r2SCAN run on Sn at the Σ3 (112)[1-10] symmetric tilt grain boundary in fcc Rh, substituting for Rh, 1.41 solute atoms per nm² finished: shortest Sn-Rh distance = 2.65 Å, Bader charge of the Sn solute = 0.86 e, expansion normal to the boundary, relative to the clean one = 0.06 Å